Computed values

amorphous InGaZnO4 of low density (5.24 g/cm³), Ga atom (bonded to 4 O; 3.55 Å from the defect) at an O vacancy holding two H (charge +2; as one H on metal and a hydroxyl; the missing O was bonded to 2 In and 2 Zn; nearest metals In at 2.0 Å, In at 2.2 Å, Zn at 2.2 Å, Zn at 2.3 Å and Ga at 3.4 Å) by LAK on r²SCAN geometries (remark: such values missed their lab check; a learned potential made the glass) => nuclear quadrupole coupling constant C_Q of ⁷¹Ga -23.6 MHz
amorphous GaZnO_x (Ga/Zn = 2/1), Ga atom (bonded to 5 O; 3.75 Å from the defect) at interstitial H (charge -1; as a hydroxyl; nearest metals Zn at 2.6 Å, Zn at 2.6 Å, Zn at 2.6 Å, Zn at 2.7 Å and Zn at 2.7 Å) by LAK on r²SCAN geometries (remark: such values missed their lab check; a learned potential made the glass; metals trap two of the electrons, and in HSE06 such forms are almost never as stable as charge +1; includes a lasting rearrangement of the glass) => nuclear quadrupole coupling constant C_Q of ⁷¹Ga -14.8 MHz
amorphous InGaO_x (In/Ga = 1/5), Ga atom (bonded to 4 O; 3.44 Å from the defect) at an O vacancy holding one H (charge +1; as H on metal; the missing O was bonded to 1 In and 2 Ga; nearest metals Ga at 1.8 Å, In at 2.2 Å, Ga at 2.3 Å, Ga at 3.4 Å and Ga at 3.7 Å) by r²SCAN (remark: such values missed their lab check; a learned potential made the glass) => nuclear quadrupole coupling constant C_Q of ⁷¹Ga 15.8 MHz, quadrupolar asymmetry parameter ηQ 0.42
amorphous oxide with a metal composition of In:Ga:Zn = 1:2:1, Ga atom (bonded to 4 O; 3.65 Å from the defect) at an O vacancy (charge +2; the missing O was bonded to 1 In, 2 Ga and 1 Zn; nearest metals Ga at 2.4 Å, Zn at 2.5 Å, In at 2.5 Å, Ga at 2.8 Å and Ga at 3.6 Å) by r²SCAN (remark: such values missed their lab check; a learned potential made the glass) => nuclear quadrupole coupling constant C_Q of ⁷¹Ga 19.9 MHz, quadrupolar asymmetry parameter ηQ 0.49
amorphous oxide with a metal composition of In:Ga:Zn = 1:1:2, Ga atom (bonded to 4 O; 3.41 Å from the defect) at interstitial H (charge -1; as H on metal; nearest metals Ga at 1.6 Å, Ga at 2.4 Å, In at 2.4 Å, Zn at 2.5 Å and Zn at 3.2 Å) by HSE06 on r²SCAN geometries (remark: such values missed their lab check; a learned potential made the glass; usually not the lowest form at this charge; the sign means little, as η is near 1) => nuclear quadrupole coupling constant C_Q of ⁷¹Ga -8.6 MHz
amorphous form of Ga2O3, Ga atom (with a share of the trapped electrons; neighbours O at 1.88, 1.96 and 2.02 Å; nearest metal Ga at 2.51 Å; 1.89 Å from the defect) at an O vacancy (charge 0; the missing O was bonded to 3 Ga; nearest metals Ga at 1.2 Å, Ga at 1.9 Å, Ga at 2.5 Å, Ga at 3.3 Å and Ga at 3.4 Å) by LAK on r²SCAN geometries (remark: such values missed their lab check; a learned potential made the glass; includes a lasting rearrangement of the glass; the sign means little, as η is near 1) => nuclear quadrupole coupling constant C_Q of ⁷¹Ga -31.0 MHz, quadrupolar asymmetry parameter ηQ 0.99
amorphous oxide with a metal composition of In:Ga:Zn = 1:3:2, Ga atom (bonded to 4 O at 1.81 to 1.88 Å) (the lower in coupling of 2 such), defect-free, melt-quenched sample 7 by r²SCAN (remark: such values missed their lab check; a learned potential made the glass) => nuclear quadrupole coupling constant C_Q of ⁷¹Ga -12.5 MHz, quadrupolar asymmetry parameter ηQ 0.43
amorphous GaZnO_x (Ga/Zn = 1/1), Ga atom (bonded to 4 O; 3.63 Å from the defect) at interstitial H (charge -1; as a hydroxyl; nearest metals Ga at 2.4 Å, Zn at 2.4 Å, Zn at 2.7 Å, Zn at 3.1 Å and Zn at 3.2 Å) by r²SCAN (remark: such values missed their lab check; a learned potential made the glass; metals trap two of the electrons, and in HSE06 such forms are almost never as stable as charge +1; includes a lasting rearrangement of the glass) => nuclear quadrupole coupling constant C_Q of ⁷¹Ga 16.2 MHz, quadrupolar asymmetry parameter ηQ 0.63